Calculated properties

With DFT-HSE06, we obtain for CuZnHf4 in P4/mmm, tetragonal a N(E) within ~0.2 eV of EF of 0.428 states/eV per atom.
Calculations on HfSi2 in Cmcm, orthorhombic (in the unit cell of NbSi2) with DFT-PBEsol yield a N(E) within ~0.2 eV of EF of 0.186 states/eV per atom.
Calculations on Ga2AgGe in P4/mmm, tetragonal with WC yield a N(E) within ~0.2 eV of EF of 0.352 states/eV per atom.
Calculations on TaW5Rh2 in P-4m2 with OFR2 yield a N(E) within ~0.2 eV of EF of 1.083 states/eV per atom.
Calculations on CuMoV2 in P4/mmm, tetragonal with DFT (LDA) yield a N(E) within ~0.2 eV of EF of 1.048 states/eV per atom and a ⟨vF⟩ of 2.812 10⁵ m/s.
With DFT-PBEsol, we obtain for CdGeN2 in R-3m, rhombohedral a N(E) within ~0.2 eV of EF of 0.176 states/eV per atom, a ⟨vF⟩ of 2.657 10⁵ m/s, an elastic stiffness constant C11 of 97.32 GPa, an elastic stiffness constant C12 of 51.07 GPa, an elastic stiffness constant C13 of 69.77 GPa and an elastic stiffness constant C33 of 243.2 GPa.
With DFT-PBEsol, we obtain for Cu3WMg2 in P4/mmm, tetragonal a N(E) within ~0.2 eV of EF of 0.412 states/eV per atom, a free-carrier plasma energy averaged over all directions of 6.211 eV, an in-plane Drude plasma frequency of 6.706 eV, a ħω_p,c of 5.078 eV, a ρ0λ averaged over transport directions of 9.478 10⁻¹⁶ Ω m² and a (ρλ)_ab of 8.737 10⁻¹⁶ Ω m².
With optB88-vdW, we obtain for Fe5Ga in Cmmm a N(E) within ~0.2 eV of EF of 0.950 states/eV per atom, a spin polarization P close to the Fermi level of -13.38 % and a maximum local spin moment of 2.225 Bohr magnetons.
With DFT-r2SCAN, we obtain for PtRu7 in Fmm2, orthorhombic a N(E) within ~0.2 eV of EF of 0.842 states/eV per atom.
Calculations on Pt2SrB2C in I4/mmm, tetragonal with DFT-r2SCAN yield a N(E) within ~0.2 eV of EF of 0.134 states/eV per atom, a free-carrier plasma energy averaged over all directions of 3.706 eV, an in-plane Drude plasma frequency of 3.530 eV, a ħω_p,c of 4.034 eV, a ρ0λ averaged over transport directions of 27.22 10⁻¹⁶ Ω m² and a (ρλ)_ab of 29.95 10⁻¹⁶ Ω m².
Calculations on SnAg2BeTe4 in I-42m, tetragonal with DFT-PBEsol yield a N(E) within ~0.2 eV of EF of 0.198 states/eV per atom, a VRH shear modulus G of 16.02 GPa, an aggregate Young's modulus Y (VRH) of 43.33 GPa, an elastic stiffness constant C11 of 60.38 GPa, an elastic stiffness constant C12 of 41.92 GPa and an elastic stiffness constant C13 of 42.19 GPa.
Calculations on cubic ZrN (under biaxial strain of +3% in the (111) plane, other dimensions fixed) with DFT-HSE06 yield a N(E) within ~0.2 eV of EF of 0.294 states/eV per atom and a ⟨vF⟩ of 11.30 10⁵ m/s.
With r²SCAN-L, we obtain for SnZnCa in P6_3/mmc, hexagonal a N(E) within ~0.2 eV of EF of 0.169 states/eV per atom.
Calculations on Ba2Pd2SiGe5 in Amm2 with HISS yield a N(E) within ~0.2 eV of EF of 0.293 states/eV per atom.
Calculations on RuHf2N3 in I4/mmm, tetragonal with HISS yield a N(E) within ~0.2 eV of EF of 0.139 states/eV per atom.
Calculations on Al4FeMn3 in P4/mmm, tetragonal with v2-sregTM yield a N(E) within ~0.2 eV of EF of 0.577 states/eV per atom, a spin polarization P close to the Fermi level of -52.20 % and a maximum local spin moment of 2.081 Bohr magnetons.